Calculated properties

Crystal  Space group  Method  Remark  ΔE_mix vs. P4/nmm YOF and P4/nmm YSeF [meV atom⁻¹]
Y4SeO3F4  No. 107  DFT (PBEsol)  doubtful: the cell and its end members may not have kept one structure  224.3
Y2SeOF2  No. 99  SevenNet-0 (machine-learned potential)  doubtful: the cell and its end members may not have kept one structure  213.5